We ran r2SCAN+rVV10 on monoclinic CsHgInBr4 [C2/m] and found that its field gradient Vzz (Hg) is -3.03 ×10²¹ V/m² and its field gradient's asymmetry (Hg) is 0.89. When hexagonal YPt3Zn2 [P6/mmm] is calculated with r²SCAN, the field gradient Vzz (Pt) is -23.2 ×10²¹ V/m² and the field gradient's asymmetry (Pt) is 0.55.